Re at the Σ11 (113)[1-10] symmetric tilt grain boundary in fcc Cu (one solute atom per 0.85 nm²) was studied in DFT-r2SCAN (remark: this method missed its lab check), where its lowest segregation energy, referenced to a substitutional site in bulk Cu (negative values favour segregation) equals -0.09 eV.